Compound & Space group & Case & Theory & Remark & Result \\
\hline
BeCd$_{3}$S$_{2}$Te$_{2}$ & Pm & +0.75% (001) biaxial strain & GLLB-SC & - & calculated smallest valence-to-conduction band gap at the same k-point 1.104 eV \\
TaNbS5 & Immm & - & DFT (r2SCAN) & - & DOS within ~0.4 eV of E$_{F}$ 0.472 states/eV per atom \\
TaNb$_{2}$SiGe$_{5}$ & C2 & - & DFT (LDA) & - & DOS within ~0.2 eV of E$_{F}$ 0.386 states/eV per atom \\
SeS & P1 & - & HSE06+D3 & doubtful & hole conductivity effective mass (directional harmonic mean) 0.778 m_0 \\
foordite (Nb$_{2}$SnO$_{6}$) & - & - & DFT (PBEsol) & doubtful & electron effective mass m* 1.47 m_0 \\
Mn2AlB2 MAB phase & Cmmm & +1.2% biaxial strain in the (100) plane & HISS & - & total magnetic moment per atom 0.39 Bohr magnetons per atom \\
CN & Pnnm & 8 GPa & hybrid DFT (HSE06) & - & volume per atom 5.9 Å³ per atom \\
Bi$_{3}$Ba$_{2}$Au$_{8}$As & Pm & - & DFT (PBEsol) & - & volume per atom 23.9 Å³ per atom \\